DFT-r2SCAN predicts that Cl at the Σ19(331)[1-10] STGB in fcc Cu (solute on a boundary-plane Cu site, areal density one per 1.11 nm²) (remark: this method missed its lab check) has a segregation energy from a substitutional site in bulk Cu (negative if bound) of -1.02 eV.